DFT results

DD-RSH-CAM gives C$_{Mg}$ in MgO$_{2}$Zn (Pmc2$_{1}$) (alloy with an ordered atomic arrangement) (remark: this charge state isn't settled) a distance from the C atom to its nearest neighbour, O (charge +2) of 1.40 Å, a displacement of the C atom from the lattice site (charge +2) of 0.04 Å, a distance from the C atom to its nearest neighbour, O (charge 0) of 1.27 Å and a displacement of the C atom from the lattice site (charge 0) of 1.49 Å.